H/Ru(0001) (1 ML, fcc hollow), surface Ru atom (bonded to 2 H and 9 Ru; level with the adsorbate-free surface's top heavy atom; one of 3 alike) beside reacted CH3 (turned into CH4 (with H from the slab, with no bond to the surface)), adsorption density 0.99 nm⁻²
functional: r2SCAN+rVV10
remark: other products may be lower
bond length Ru-H: 1.89 Å
shortest bond length Ru-Ru: 2.60 Å
longest bond length Ru-Ru: 2.72 Å